Computed values

r2SCAN+rVV10 gives Ag3SbSe2S2 [C2] a nearest neighbours (Sb–S) of 2.38 Å, a nearest neighbours (Ag–S) of 2.50 Å, a nearest neighbours (Sb–Se) of 2.53 Å and a nearest neighbours (Ag–Se) of 2.57 Å.

r²SCAN predicts that Ag6SnF12 [R-3] has a nearest neighbours (Sn–F) of 1.98 Å and a nearest neighbours (Ag–F) of 2.19 Å.

r2SCAN+U gives BaMoO3 [C222_1] a nearest neighbours (Mo–O) of 1.99 Å and a nearest neighbours (Ba–O) of 2.89 Å.

r2SCAN+U+rVV10 gives (NH4)2V3O8 [P4bm] a nearest neighbours (N–H) of 1.02 Å and a nearest neighbours (V–O) of 1.60 Å.